DFT results

Compound; Symmetry; Theory; Result
Sc4Pd2AgZn; R-3m; r²SCAN; "average net Bader charge per Sc atom 1.56 e; average net Bader charge per Pd atom -1.87 e; average net Bader charge per Ag atom -1.34 e; average net Bader charge per Zn atom -1.14 e"
barium silver chromium oxide BaAgCr2O8; P-1, no. 2; r²SCAN; "formation energy relative to the convex hull 56 meV per atom; cohesive energy of the solid 4.75 eV/atom; mass per unit volume 4.66 g cm⁻³"
GdCo2In; Pmma; r²SCAN; "plasma frequency ω_p 2.73 eV; root-mean-square Fermi velocity 3.00 ×10⁵ m/s; figure of merit ρ_0λ 21.3 ×10⁻¹⁶ Ω m²; ħω_p,min 1.57 eV; largest intraband plasma frequency 3.39 eV; best-axis ρλ 15.1 ×10⁻¹⁶ Ω m²"
rubidium gold oxide RbAuO; I4/mmm, no. 139; r²SCAN; "m_n* parallel to the (001) plane 0.32 m0; effective mass of electrons along the crystallographic c axis 6.0 m0"